Computed values

Q: What does r2SCAN meta-GGA give for ordered MgS0.5Se0.5 (space group C2/c)?
A: The density is 3.499 g/cm³, the mean distance to the nearest neighbour is 2.620 Å, the lattice constant a is 7.546 Å, the lattice constant b is 15.08 Å, the lattice constant c is 6.522 Å and the β of the conventional cell is 125.3 °.

Task: estimate the GGA-PBEsol result for Ti3SnO8 (space group P2) (uniaxially strained by +0.75% along [100]).
Answer: hole mass (harmonic mean over directions) 2.025 m_e, energy relative to the unstrained cell 0.293 meV/atom and uniaxial stress, positive in tension 1.351 GPa

Q: What does HSE06+D3(BJ) give for C10H8BrP3O2 (space group P2_1/m)?
A: The calculated smallest direct gap is 3.224 eV and the hole mass (harmonic mean over directions) is 2.714 m_e.

Task: estimate the GGA-PBEsol result for Ni8AgAu3 (space group P-6m2).
Answer: volume 12.8 Å³/atom

Task: estimate the DFT-LDA result for β-O (space group R-3m).
Answer: largest spin moment on one atom 0.554 μB

Q: What does rVV10 give for C7H5FO2 (space group P2_1)?
A: The calculated smallest direct gap is 2.282 eV.

Task: estimate the r2SCAN+D3(BJ) result for MoO2 (space group R3m).
Answer: shear modulus (Hill average) 62.36 GPa, Young's modulus (Hill average) 157.5 GPa, elastic constant C11 512.2 GPa, elastic constant C12 187.7 GPa and elastic constant C13 12.45 GPa

Q: What does r2SCAN meta-GGA give for K6Na6BiAs3 (space group Cm)?
A: The density is 2.608 g/cm³, the mean distance to the nearest neighbour is 3.196 Å, the lattice constant a is 22.60 Å, the lattice constant b is 5.364 Å, the lattice constant c is 9.281 Å and the β of the conventional cell is 114.1 °.

Q: What does DFT-LDA give for 2H-NbS2 (space group P6_3/mmc) (initial structure trigonal prismatic 2H)?
A: The density of states within about 0.2 eV of the Fermi level is 0.886 states/eV per atom and the energy relative to the P63/mmc structure is 5.37 meV/atom.

Task: estimate the r2SCAN meta-GGA result for CoZn6Pd (space group P4/mmm) (external pressure of 15 GPa).
Answer: lattice constant a 3.645 Å, lattice constant c 7.268 Å, density 9.586 g/cm³, mean distance to the nearest neighbour 2.530 Å, shortest distance from Zn to its first shell of neighbours 2.514 Å and longest distance from Zn to its first shell of neighbours 2.635 Å

Task: estimate the GGA-PBEsol result for BaCuAsF (space group P4/nmm) (remark: without LO-TO splitting).
Answer: top optical phonon 256 cm-1

Q: What does N12 give for Cs4CrGeBr12 (space group R-3m) (uniaxial ε_[0001] = +3%, ε_⊥ = 0)?
A: The net moment is 0.12 μB/atom.

Task: estimate the PET-OMat-S (machine-learned potential) result for CoPt4Zn (space group P4/mmm).
Answer: lowest optical phonon at the zone centre (negative if imaginary) 56.20 cm⁻¹

Task: estimate the PET-OMat-S (machine-learned potential) result for SnSi5 (space group R32) (remark: without LO-TO splitting).
Answer: top optical phonon 476 cm-1

Q: What does rev-vdW-DF2 give for Cu2CrBr6 (space group R3)?
A: The energy of formation is -0.68 eV/atom.

Task: estimate the SevenNet-l3i5+D3(BJ) (machine-learned potential) result for ZrTe2O6 (space group P-3m1).
Answer: energy of formation -1.76 eV/atom

Q: What does r2SCAN meta-GGA give for Ga2AlP3 (space group Cm) (external pressure of 2 GPa)?
A: The hole mass (harmonic mean over directions) is 0.337 m_e.

Q: What does HSE06 hybrid DFT give for K2Cd2STeSe (space group Cm) (-1.5% isotropic strain within the (001) plane)?
A: The volume is 31.7 Å³/atom.

Q: What does r2SCAN meta-GGA give for NiAu6 (space group R-3m)?
A: The density is 17.62 g/cm³ and the lattice constant a is 4.549 Å.

Q: What does HSE06 hybrid DFT give for LiCo2IO6 (space group R3)?
A: The lattice constant a is 5.127 Å, the lattice constant c is 12.84 Å, the density is 5.927 g/cm³, the mean distance to the nearest neighbour is 1.935 Å, the shortest distance from Li to its first shell of neighbours is 2.153 Å and the longest distance from Li to its first shell of neighbours is 2.200 Å.

Task: estimate the SCAN result for CsGeBi (space group P6_3mc).
Answer: volume 38.7 Å³/atom

Q: What does HSE06 hybrid DFT give for Hg2Zn5Te7 (space group I-4m2)?
A: The volume is 30.7 Å³/atom.

Q: What does HISS give for VMnAl2 (space group P4/mmm) (-1.5% isotropic strain within the (001) plane)?
A: The calculated band gap is 0.00 eV.

Task: estimate the rev-vdW-DF2 result for PF3 (space group Ama2) (+1.5% isotropic strain within the (100) plane) (remark: doubtful).
Answer: hole mass (harmonic mean over directions) 6.963 m_e